First-principles data

| Crystal | System | Method | Remark | Result |
|---|---|---|---|---|
| 4H-SiC (P63mc) with Bi on 2.78% of the Si sites (1.3×10²¹ cm⁻³) | periodic array of neutral dopants, site beside 4 C (quasi-cubic), at the undoped r2SCAN lattice, site symmetry 3m, no spin-orbit coupling | TASK on r2SCAN geometries | not checked against measurements; another form is close in energy, and other methods may prefer it; its carriers are neither clearly free nor bound | theoretical doping-induced band gap change between the host-like band edges -0.137 eV |
| inward N diffusion at Ir(111) | most weakly bound N adatom at a coverage of 10.3 atoms/nm² (6 per cell), the rest remaining adsorbed, from its most stable surface site to its most stable subsurface site within 2.15 Å of the surface | RPBE on rescaled rev-vdW-DF2 geometries | not checked against measurements; metastable, as a structure with two adatoms bonded lies lower | ZPE-uncorrected overall barrier 2.62 eV |
| conversion of the ring species cyclo[CH₂CH₂CH₂CHCH]* to cyclo[CH₂CH₂CHCHCH]* with release of H* onto Rh(111) | - | harmonic transition-state theory on rev-vdW-DF2 | this method missed its lab check on barriers | base-10 logarithm of the forward reaction rate constant in s⁻¹ at 200 °C 9.8; base-10 logarithm of the forward reaction rate constant in s⁻¹ at 300 °C 10.3; base-10 logarithm of the forward reaction rate constant in s⁻¹ at 400 °C 10.7; 300 °C reverse rate constant per site at unit coverages, log10(k/s⁻¹) 6.8; log₁₀ of the surface reaction probability per collision from the gas phase at 300 °C 0.0 |
| wurtzite AlN alloyed with Zn and Ta at 8.33% and 4.17% of the cation sites, respectively | zero pressure, one Al₄₂Zn₄Ta₂N₄₈ SQS | DFT (LDA) | the same calculation in r2SCAN+rVV10 missed its lab check | kt² 9.0 % |
| β-Si3N4(0001) with 6.0 NH2 and 6.0 NH per nm² | band of the wag of CH2 bonded to C and N (mixed with the umbrella of CH3 bonded to C; 2 modes per cell) at the reacting site after the step N-H* + Hf(NEtMe)4 → N-Hf(NEtMe)3* + HNEtMe, 1.5 nm² cell | rev-vdW-DF2 | not checked against measurements; the product may have lower forms | I_IR per cell (E ⊥ surface) 2.5 km/mol |
| reaction of the F⁻ ion with Si(SiH₃)₃-H (a cluster model of Si) in water that breaks the Si-H bond | direct mechanism with no adduct intermediate, 3 additional explicit waters, etchant concentration 1 mol/L | B3LYP-D4/C-PCM | this method missed its lab check | free energy difference at 25 °C between the two points that fix the ωB97M-V barrier (upper minus lower) 142.5 kJ mol⁻¹ |
| pristine Mo(110) | C atom (bonded to H and 2 C, and to Mo of the surface) of intact adsorbed acetylacetone (enol), surface coverage 0.89 nm⁻² | RPBE ΔSCF on r2SCAN+rVV10 geometries | not checked against measurements | core-level C 1s binding-energy shift (relative to C bonded to H and 2 C in gaseous Hacac, after adding the adsorbate-free surface's work function) -1.44 eV |
| otherwise H-covered Si(001)-2×1 | reaction Ge2H6(g) → GeH3* + GeH3* (dissociative adsorption; GeH3 goes to the Si atom and GeH3 to the P atom) at the two atoms of one dimer (bare Si and bare P), 2.36 nm² cell | r2SCAN+rVV10 | - | R(Ge-Si) in the transition-state geometry, new bond 2.56 Å; R(Ge-P) in the transition-state geometry, new bond 3.71 Å; transition-state interatomic distance of the Ge–Ge bond broken in the reaction 2.57 Å; ν_i(TS), lower bound 73 cm^-1 |